First-principles data

* amorphous Al$_2$O$_3$ on the ($\bar{2}$01) surface of β-Ga$_2$O$_3$, Ga atom (bonded to 5 O at 1.86 to 2.02 Å; 2.4 Å from the defect's centre; at the interface) at an O vacancy (charge +2; 0.8 Å into the β-Ga2O3 from the interface) in a stack: r²SCAN ΔSCF on HSE06 geometries (remark: atoms' shifts narrowly missed their lab check; one small model of the interface; the glass has partly ordered; includes a wider rearrangement of the stack) defect-induced shift in the Ga 2p binding energy of the same atom 0.83 eV
* amorphous Ga2O3, Ga atom (neighbours O at 1.85, 1.86, 1.89 and 1.92 Å; nearest metal Ga at 2.80 Å; 3.62 Å from the defect) at interstitial H (charge +1; as a hydroxyl; nearest metals Ga at 2.3 Å, Ga at 2.3 Å, Ga at 2.5 Å, Ga at 2.5 Å and Ga at 3.1 Å): LAK ΔSCF on r²SCAN geometries (remark: not checked against measurements; a learned potential made the glass; without the cell's charged background, about 0.2 eV higher per unit of positive charge) Ga 2p chemical shift in binding energy, referenced to the average of all Ga sites in the defect-free film 0.16 eV
* Al$_2$O$_3$/In$_{0.5}$Ga$_{0.5}$As(110), Ga atom (bonded to 3 As at 2.40 to 2.42 Å; 2.6 Å from the defect's centre; 1.4 Å into the In0.5Ga0.5As from the interface) at an As dangling bond (backed by two Ga and one In) with added F (charge 0; 0.9 Å into the In0.5Ga0.5As from the interface) in a stack: r²SCAN ΔSCF on HSE06 geometries (remark: atoms' shifts narrowly missed their lab check; one small model of the interface; the alloy is an ordered stand-in) defect-induced shift in the Ga 2p binding energy of the same atom -0.15 eV